DFT results

Crystal & System & Functional & Remark & Result \\
\hline
the gas-phase dissociative electron attachment e⁻ + Sb(OMe)3 → Sb(OMe)2 + OCH3⁻ & - & PBE0-D3(BJ)//ωB97X-D3(BJ) & not checked against measurements & thermodynamic threshold energy at 0 K 1.67 eV \\
α-cristobalite SiO2(101) with 4.9 single silanols per nm² & C atom (in C4H10AlO4; bonded to 3 H and C; one of 2 alike) of the adsorbed product of the step O-AlMe(OiPr)* + O3 → O-Al(OiPr)(CH2-OOOH)* (earlier: AlMe2(OiPr) monomer binds at O-H and loses Me as CH4), coverage 0.61 per nm² & PBEsol ΔSCF on r2SCAN+rVV10 geometries & its lab check passed, but had no case like this; the product may have lower forms & C 1s BE (vs. E_vac of the adsorbate-free surface, one-point calibration to experiment) 289.95 eV \\
single interstitial W atom in a-TiN & initially placed in the largest voids and relaxed, averaged over sites & PBEsol on r2SCAN geometries & the same calculation in r2SCAN missed its lab check; a learned potential made the glass; the glass settled further at some sites; single hops understate the barrier to diffusion & lowest single-hop migration barrier 2.12 eV; solution energy at the transition state of the lowest-barrier hop (bulk W reference) 3.15 eV \\
a-In–Ga–Zn–O with cation ratio In:Ga:Zn = 1:3:2 & O atom (bonded to 1 In, 1 Ga and 1 Zn at 1.80 to 2.02 Å), no defects, quench #7 & HSE06 on r2SCAN geometries & such values missed their lab check; a learned potential made the glass & C_Q(¹⁷O) 5.61 MHz \\